La<sub>2</sub>Co<sub>3</sub>RuSi<sub>4</sub> (space group #115) by r²SCAN -> principal component of the electric field gradient at the lanthanum site -10.4 ×10²¹ V/m², η<sub>Q</sub>(La) 0.18, absolute value of the nuclear quadrupole coupling constant of lanthanum 52.0 MHz, maximum lanthanum nuclear quadrupole resonance (NQR) frequency 11.1 MHz, principal component of the electric field gradient at the ruthenium site 2.10 ×10²¹ V/m², η<sub>Q</sub>(Ru) 0.00
LaPt<sub>2</sub>Al<sub>5</sub> (space group #71) by r²SCAN -> principal component of the electric field gradient at the lanthanum site 16.3 ×10²¹ V/m², η<sub>Q</sub>(La) 0.11, absolute value of the nuclear quadrupole coupling constant of lanthanum 81.2 MHz, maximum lanthanum nuclear quadrupole resonance (NQR) frequency 17.4 MHz
Zr<sub>3</sub>TaRu<sub>4</sub> (space group #166) by r²SCAN -> principal component of the electric field gradient at the tantalum site -1.65 ×10²¹ V/m², η<sub>Q</sub>(Ta) 0.00, absolute value of the nuclear quadrupole coupling constant of tantalum 127 MHz, maximum tantalum nuclear quadrupole resonance (NQR) frequency 27.1 MHz
C<sub>2</sub>H<sub>12</sub>FeN<sub>10</sub>O<sub>6</sub> (space group #2) by r²SCAN+rVV10 -> principal component of the electric field gradient at the iron site 9.11 ×10²¹ V/m², η<sub>Q</sub>(Fe) 0.36, principal component of the electric field gradient at the carbon site -0.70 ×10²¹ V/m², η<sub>Q</sub>(C) 0.95